Computed values

Crystal  Symmetry  Case  Method  Remark  Result
GaN (wurtzite), In content 33.3% of cation sites  -  stress-free, one quasi-random Ga32In16N48 cell  PBEsol  not checked against measurements  unit-cell parameter a 3.299 angstrom; lattice parameter c 5.359 angstrom
gas-phase reaction [Ag(NEt2)]2 → 2 Ag(NEt2)  -  -  PBE0-D3(BJ)  not checked against measurements  enthalpy of dissociation at 298 K 193.7 kJ/mol; entropy change of the reaction at 298 K and 1 bar 205 J/(mol K)
β-Si3N4(0001) surface terminated with 6.0 OH nm⁻² and 6.0 NH nm⁻²  -  reaction O-H* + HfCpCl3 → O-Hf(C5H5)Cl2* + HCl (HfCpCl3 = trichloro(cyclopentadienyl)hafnium), 1.50 nm² cell, gas at 10 Pa  transition-state theory on HSE06-D3(BJ)//r2SCAN+rVV10  r2SCAN+rVV10 missed its lab check on sticking probabilities; includes a surface proton's move; the slab has a lower form  Arrhenius parameter E_a for the rate constant from the adsorbed state at 250 °C 1.03 eV; log10 of the rate constant from the adsorbed state in s⁻¹ at 250 °C 3.2
amorphous SiO2 with 4.1 OH per nm²  -  band of the antisymmetric C-H stretch of CH3 bonded to Si (4 modes per cell) at the reacting site before the step O-H* + O-SiMe2(NMe2)* → (O)2SiMe2* + HNMe2 (earlier: SiMe2(NMe2)2 binds at O-H and loses NMe2 as HNMe2), 1.5 nm² cell  r2SCAN+rVV10  one small patch, and a learned potential made the glass  average length of the stretching bonds 1.094 angstrom; axial component of the bond's Cartesian interatomic force constant 30.1 eV/Å²
wurtzite GaN  P6_3mc  Co interstitial, net spin 3 μB at charge +2 and 2 μB at charge +1  HISS  -  ΔQ (+2/+1) 1.45 amu^½ Å; maximum ionic displacement between the +2 and +1 charge states 0.07 angstrom
dissociative electron ionisation of an isolated SbClBr molecule giving neutral SbCl, Br⁺ and 2 outgoing electrons  -  -  ωB97M-V//ωB97X-D3(BJ)  not checked against measurements  thermodynamic threshold energy at 0 K 14.32 eV
[TiCl(H2O)5]3+ in water  -  octahedral, singlet  ωB97M-V/SMD//B3LYP-D4 with 12 explicit outer waters  -  Σq_IAO(outer H2O) 1.20 e
bare Si(100), with buckled dimers (p(2×2)) versus amorphous Si3N4 with 4.3 NH2 and 4.3 NH per nm²  -  initial uptake of SiH3Cl with no inhibitor, precursor at 10 Pa  transition-state theory on r2SCAN+rVV10 (no better than guessing on published processes)  this method missed its lab check on sticking probabilities; first steps on ideal surfaces, not a film's selectivity; one patch of a glass that a learned potential made; the slab has a lower form; this approach missed its lab check on selectivity  log10 uptake rate ratio (bare Si to Si3N4) at 400 °C 1.8; log10 uptake rate ratio (bare Si to Si3N4) at 500 °C 1.6; log10 uptake rate ratio (bare Si to Si3N4) at 600 °C 1.1
otherwise H-terminated Ge(110)  -  cell's unreacted Ge-H bonds (9, held in place) around the step SiH2Cl2(g) → SiHCl2* + H* (at two bonded surface atoms (bare Ge and bare Ge)), 1.4 nm² cell  PBEsol Born charges  not checked against measurements; rough, from few k-points  total integrated IR intensity of their stretching bands before the step (out-of-plane polarization) 135 km/mol
ordered Hf0.5Zr0.5O2  P-1  Al substituting for Zr, an ordered alloy, with the pure elements as reservoirs  HSE06  a hybrid suits this metal reservoir poorly; not checked against measurements  formation energy with the Fermi level at midgap 3.70 eV; preferred defect charge q with the electron chemical potential at mid-gap -1 e; formation energy at the VBM for charge state +1 3.92 eV; formation energy at the VBM for charge state -1 6.43 eV
bulk Al2O3  R-3c  etch reaction 1/2 Al2O3(s) + 3 CH3COOH(g) → Al(CH3COO)3(g) + 1.5 H2O(g)  RPBE//r2SCAN+rVV10  only r2SCAN+rVV10 has a lab check's verdict  total reaction energy per atom removed 0.02 eV
Ru(0001) surface with a 1/4 ML p(2×2) oxygen adlayer in hcp hollow sites  -  Cl atom (in Cl3Hf; bonded to Hf, and to Ru of the surface; one of 2 alike) of the adsorbed product of the step HfCl4 → HfCl3* + Cl*, coverage 0.99 per nm²  r2SCAN ΔSCF on r2SCAN+rVV10 geometries  not checked against measurements; the product may have lower forms  Cl 2p3/2 binding energy plus the adsorbate-free surface's work function minus the 2p3/2 binding energy of Cl bonded to Hf in gaseous HfCl4 -2.44 eV; Cl 2p3/2 initial-state shift vs. Hf-bound Cl in HfCl4(g), adsorbate-free surface work function added 0.20 eV; core-hole screening part of the Cl 2p3/2 CLS relative to Cl bonded to Hf in an isolated HfCl4 molecule, with the pre-adsorption surface work function added to the binding energy -2.64 eV
isolated neutral Li–Ge diatomic system  -  lowest electronic state found, the interaction energy over the bare nuclei's repulsion  scalar-relativistic r2SCAN  not checked against measurements  screening function at r = 1.3 Å 0.00649; screening function at r = 1.4 Å 0.00487; screening function at r = 1.5 Å 0.00311; screening function at r = 1.6 Å 0.00162; screening function at r = 1.8 Å -0.000605; screening function at r = 2 Å -0.00202
isolated Al atom dissolved in a-SiOₓ of composition x = 1.75  -  charge +1, mean over cells  PBEsol on r2SCAN geometries  not checked against measurements; the glass is a bond-switching model  E_m (10 Å, from lowest-energy site) 1.90 eV
N on O's site in amorphous In-Ga-Zn oxide (In:Ga:Zn = 1:1:2)  -  at an O site originally bonded to Zn at 1.96 Å, Zn at 1.97 Å, Zn at 2.12 Å, In at 2.17 Å  HSE06  a learned potential made the glass; not checked against measurements, and a related check on crystals missed; a single hole may be bound too weakly; one site in one model  defect correlation energy U_eff 0.89 eV
single Br-for-Si substitution 3.3 Å under the mixed Ni–Si termination of NiSi(010)  -  axes b < a < c  rev-vdW-DF2  this method missed its lab check on pure metals  substitutional formation energy E_f (μ_Br from gaseous HBr minus 1/2 H2, μ_Si from bulk solid Si) 3.04 eV; seg. energy (ref. like site at depth 5.0 Å, negative favors this site) -0.06 eV